When the reaction O-[C8H11O2Si]* + MoCl5 → O-MoCl4* + [C8H11O2Si]Cl at a full inhibitor layer of trimethoxy(phenyl)silane (bound by SiPh(OMe)3 + H* → SiC8H11O2* + CH4O; 2.1 per nm²) on amorphous SiO2 surface bearing 4.1 OH groups per nm² (simulation cell cross-section 1.45 nm²) is calculated with r²SCAN+rVV10 (remark: an unconfirmed saddle; one patch of a glass that a learned potential made; the slab has a lower form), the Bader atomic charge of the O atom taking part in the reaction, at the transition state is -1.46 e, the Bader atomic charge of the Si atom taking part in the reaction, at the transition state is 3.06 e, the Bader atomic charge of the Mo atom taking part in the reaction, at the transition state is 2.19 e and the Bader atomic charge of the Cl atom taking part in the reaction, at the transition state is -0.59 e.